Calculated properties

A hydrogen–oxygen defect pair (Hᵢ–O(N)) in GaN (gallium mononitride) (charge state 0, Cs symmetry) was studied in PBEsol at r2SCAN's lattice, where its mean H–Ga distance (defect H to 2 Ga neighbours) equals 1.719 Å and its mean O–Ga distance (defect O to 2 Ga neighbours) equals 1.931 Å.